Computed values

Q: What does PBE+D3(BJ) give for VSSe (P6$_{3}$mc)?
A: The volume is 17.9 Å³/atom.

Q: What does MACE-MPA-0 (machine-learned potential) give for beta-GaAlO$_{3}$?
A: The volume is 10.2 Å³/atom.